With LDA on r²SCAN+rVV10 geometries, we obtain for a free-standing (-111) film of 6 cation layers cut from monoclinic (P21/c) ZrO2 (bare, doped with 1 N for O and 1 F for O per 44 Å² cell, dopants in the outermost cation layer) (remark: the same calculation in r2SCAN+rVV10 missed its lab check) a segregation energy relative to dopants at the film center (negative when segregation is favored) of -0.654 eV per N.